First-principles data

At the r2SCAN+SOC level, Au3 Lu1 in Pmmn, orthorhombic (structure optimized with r2SCAN, axes chosen so that b > c > a) shows a (ρ₀λ)_a, constant mean free path of 13.3 ×10⁻¹⁶ Ω m², a b-axis ρ₀λ figure of merit in the constant-mean-free-path approximation of 12.8 ×10⁻¹⁶ Ω m², a resistivity–mean free path product for transport along c, constant-λ approximation of 19.1 ×10⁻¹⁶ Ω m² and a ρλ product (constant mean free path, from the direction-averaged conductivity) of 14.6 ×10⁻¹⁶ Ω m².